DFT (r2SCAN) predicts that Mg6Zn2Sn (Immm) has an interband part of Im ε(ω) at a photon energy of 3 eV of 7.6 and an interband part of Im ε(ω) at a photon energy of 5 eV of 1.6. DFT (r2SCAN) predicts that Mg3Pt2Sr (#12) has a worst-axis ρ0λ of 35.3 ×10⁻¹⁶ Ω m². DFT (r2SCAN) predicts that Co3Si2Ti2 (#160) has a CIE 1976 lightness of 77, an a* value of 1, a CIE b* of -3 and a chroma in the CIE L*a*b* colour space of 3. DFT (r2SCAN) predicts that AuNi2Pt (#47) has an unscreened free-electron (Drude) plasma energy of 5.80 eV, a minimum Drude plasma frequency over polarization directions of 5.63 eV, a plasmonic figure of merit −ε′/ε″ at 633 nm of 0.68, an opaque-surface solar absorptance α_sol of 30 %, a luminous transmittance of a 10 nm thick film of 24 % and a hyperbolic bandwidth of 0.00 eV. r2SCAN + spin-orbit coupling predicts that K2IF7 (C2/c) has a VB spin splitting of 0.00 meV, a spin-splitting coefficient αVB of 0.00 eV Å, a conduction-band spin splitting Δc of 0.00 meV and a spin-splitting strength α in the conduction band of 0.00 eV Å. DFT (r2SCAN) gives NiRh3Ti8 (#123) a CIE 1976 lightness of 83, an a* value of -4, a CIE b* of 8 and a chroma in the CIE L*a*b* colour space of 8. DFT (r2SCAN) gives LaPt4In (Cmmm) a formation energy per atom of -0.9 eV/atom. DFT (r2SCAN) predicts that Lu5Si3C (P63/mcm) has a formation energy per atom of -0.7 eV/atom. DFT (r2SCAN) predicts that Ru5Ti4Zr (#123) has a ⟨q_Bader⟩(Zr) of 1.50 e, a ⟨q_Bader⟩(Ti) of 1.45 e and a ⟨q_Bader⟩(Ru) of -1.46 e. r2SCAN+U shifted to the HSE06 gap predicts that Ca2O6TiV (#11) has a long-wavelength index of refraction of 2.28, an optical dielectric constant of 5.20, a RI at 589 nm of 2.43, a birefringence Δn at long wavelengths of 0.056, a birefringence value (Δn) at λ = 589 nm of 0.099 and a direct absorption edge (α = 1 μm⁻¹) of 2.37 eV. r2SCAN+U gives NaCu2CmF8 (I422) a depth of the other spin channel's band edge below the valence band maximum of 1.19 eV and a width of the fully spin-polarized energy window above the CBM of 2.51 eV. DFT (r2SCAN) predicts that AgGeLa4N (#63) has an interband part of Im ε(ω) at a photon energy of 3 eV of 10 and an interband part of Im ε(ω) at a photon energy of 5 eV of 6.1. r2SCAN+rVV10 gives Br8Cs2Ge3 (#12) a zz component of the Cs electric-field-gradient tensor in its principal axis system of -8.66 ×10²¹ V/m², an EFG asymmetry parameter η at the Cs site of 0.27, an absolute value of eQV_zz/h at the cesium nucleus of 0.718 MHz and a highest zero-field quadrupole resonance frequency of the Cs nuclei of 0.153 MHz. DFT (r2SCAN) predicts that monoclinic CsHO4S has a shortest H–O distance of 1.01 Å, a shortest S–O distance of 1.45 Å and a shortest Cs–O distance of 3.11 Å. r2SCAN shifted to the HSE06 gap gives Al2Ga2GeO8 (#12) a direct absorption edge (α = 1 μm⁻¹) of 5.48 eV, a calculated onset–gap separation (E_onset − E_gap) of 0.51 eV, a direct absorption edge (α = 10 μm⁻¹) of 6.18 eV, a direct contribution to the absorption coefficient at 589 nm of 0.00 per μm and an ideal solar cell efficiency for a 0.5 μm thick absorber with direct absorption only of 0.0 %. DFT (r2SCAN) gives InOTiZr2 (#123) a N_4d(EF) of Zr in states/(eV·Zr atom) of 0.77, a N_3d(EF) of Ti in states/(eV·Ti atom) of 0.85, a N_5s(EF) of In in states/(eV·In atom) of 0.021, a N_5p(EF) of In in states/(eV·In atom) of 0.21 and a N_2p(EF) of O in states/(eV·O atom) of 0.068.